First-principles data

| Crystal | Space group | Theory | Average volume per atom [Å³/atom] |
|---|---|---|---|
| LiAuCl2 | R-3m, no. 166 | r2SCAN+D4 | 20.9 |